Relaxed structures from a DFT study of the reaction Cu(P(CH3)3)(acac)* → Cu(CH3C(O)CHC(CH2)O)(P(CH3)3)* + H* on Al-terminated θ-CuAl2(001) precovered with 16.4 H per nm²

They can include metastable forms and reference structures, such as a clean host or a free molecule. Learned potentials proposed many of the starting structures, and made any amorphous part.

A slab (Al80Cu30H30), relaxed in rev-vdW-DF2 with the first 60 atoms held:
140
Lattice="13.5152 0 0 0 13.5152 0 0 0 27.5" pbc="T T F"
Al 2.275 0.068 6
Al 5.474 0.428 6
Al 13.447 2.275 6
Al 3.131 2.635 6
Al 7.681 2.771 6
Al 10.88 3.131 6
Al 5.338 4.978 6
Al 8.537 5.338 6
Al 13.087 5.474 6
Al 2.771 5.834 6
Al 10.744 7.681 6
Al 0.428 8.041 6
Al 4.978 8.177 6
Al 8.177 8.537 6
Al 2.635 10.384 6
Al 5.834 10.744 6
Al 10.384 10.88 6
Al 0.068 11.24 6
Al 8.041 13.087 6
Al 11.24 13.447 6
Cu 0 0 7.218
Cu 9.461 1.352 7.218
Cu 5.406 2.703 7.218
Cu 1.352 4.055 7.218
Cu 10.812 5.406 7.218
Cu 6.758 6.758 7.218
Cu 2.703 8.109 7.218
Cu 12.164 9.461 7.218
Cu 8.109 10.812 7.218
Cu 4.055 12.164 7.218
Al 3.987 0.924 8.435
Al 7.186 1.284 8.435
Al 11.736 1.419 8.435
Al 1.419 1.779 8.435
Al 9.393 3.627 8.435
Al 12.591 3.987 8.435
Al 3.627 4.122 8.435
Al 6.826 4.482 8.435
Al 1.284 6.33 8.435
Al 4.482 6.69 8.435
Al 9.033 6.826 8.435
Al 12.232 7.186 8.435
Al 6.69 9.033 8.435
Al 9.889 9.393 8.435
Al 0.924 9.529 8.435
Al 4.122 9.889 8.435
Al 12.096 11.736 8.435
Al 1.779 12.096 8.435
Al 6.33 12.232 8.435
Al 9.529 12.591 8.435
Cu 0 0 9.653
Cu 9.461 1.352 9.653
Cu 5.406 2.703 9.653
Cu 1.352 4.055 9.653
Cu 10.812 5.406 9.653
Cu 6.758 6.758 9.653
Cu 2.703 8.109 9.653
Cu 12.164 9.461 9.653
Cu 8.109 10.812 9.653
Cu 4.055 12.164 9.653
Al 8.217 8.517 10.714
Al 10.404 10.93 10.748
Al 2.328 0.103 10.773
Al 5.445 0.48 10.842
Al 13.474 2.271 10.788
Al 10.976 3.088 10.754
Al 8.5 5.289 10.783
Al 13.069 5.437 10.751
Al 10.693 7.68 10.759
Al 0.451 7.984 10.778
Al 4.979 8.285 10.792
Al 2.599 10.403 10.799
Al 5.855 10.82 10.844
Al 7.959 13.13 10.806
Al 11.259 13.429 10.833
Al 3.117 2.666 10.855
Al 7.611 2.689 10.884
Al 5.268 5.019 10.89
Al 2.739 5.901 10.916
Al 13.491 11.29 10.953
Cu 9.435 1.322 12.077
Cu 5.316 2.833 12.124
Cu 1.249 4.074 12.111
Cu 10.832 5.329 12.117
Cu 6.773 6.75 12.097
Cu 2.717 8.201 12.115
Cu 12.154 9.423 12.1
Cu 8.124 10.857 12.082
Cu 4.192 12.283 12.138
Cu 0.06 0.071 12.199
H 0.716 1.545 12.538
Al 9.248 3.64 12.833
H 2.166 5.221 12.802
Al 12.411 7.062 12.764
Al 6.689 9.047 12.867
Al 9.066 6.873 13.036
Al 9.582 12.508 13.011
Al 11.591 1.451 13.092
Al 4.564 6.828 13.113
Al 9.747 9.325 13.063
Al 0.854 9.556 13.056
Al 1.928 12.101 13.051
H 3.676 11.284 13.297
Al 3.481 3.993 13.402
Al 6.607 4.644 13.393
Al 6.397 12.049 13.413
Al 4.477 0.823 13.523
H 2.871 1.541 13.507
H 5.719 2.198 13.496
H 0.526 3.617 13.467
H 11.424 9.761 13.496
H 6.746 0.244 13.619
Al 12.444 4.314 13.687
H 0.006 6.54 13.93
H 10.9 11.86 13.864
H 8.175 4.071 14.033
H 4.042 5.511 13.969
Al 3.94 9.299 13.962
H 5.616 9.706 13.996
H 1.354 10.858 14.042
Al 8.184 0.992 14.12
H 12.023 2.693 14.085
Al 1.586 7.213 14.057
Al 12.386 12.62 14.118
Al 1.45 1.004 14.16
H 11.502 0.533 14.602
H 4.644 7.742 14.555
H 0.75 8.68 14.567
H 2.117 12.992 14.57
H 8.88 12.977 14.566
H 3.151 3.426 14.861
H 6.048 4.707 14.896
H 6.237 11.659 14.954
H 4.643 0.573 15.092
H 12.473 4.807 15.208
H 2.205 6.515 15.342
H 3.255 9.788 15.317
H 0.661 1.618 15.385
H 8.017 1.85 15.444
H 13.001 11.945 15.423
